{"formula": "slab model of the tetragonal HfO₂ (100) surface (P42/nmc, free-standing, 8 cation layers)", "case": "indexed on a 3.6 × 3.6 × 5.2 Å cell, with 1 × (O added as a peroxide) on each face per 37 Å² cell", "xc": "LDA on r²SCAN+rVV10 geometries", "remark": "not checked against measurements", "ΔE_bulk of the parent phase relative to the m-phase (P21/c) [meV per cation]": 114.6}
{"formula": "isolated slab with 6 metal-atom layers built from bulk ferroelectric Pca21 ZrO₂ in the (100) orientation", "case": "polar axis c, with 1 × (O added as a peroxide) on each face per 26 Å² cell", "xc": "LDA on r²SCAN+rVV10 geometries", "remark": "not checked against measurements", "ΔE_bulk of the parent phase relative to the m-phase (P21/c) [meV per cation]": 40.1}